Computed values

Ba$_2$InO$_3$Cl (space group P4/nmm) / DFT (r2SCAN) / V/N: 19.3 Å^3/atom
HgMoN2 (space group P6_3mc) / hybrid DFT (HSE06) / calculated bandgap energy: 0.00 eV
GaSiSb (space group P$\bar{3}$m1) / DFT-PBEsol / θ$_D$ from the mean sound velocity: 304.6 K
GaBP$_2$ (space group P3m1), -1% strain applied along the [1$\bar{1}$00] axis / DFT (r2SCAN) / V/N: 15.7 Å^3/atom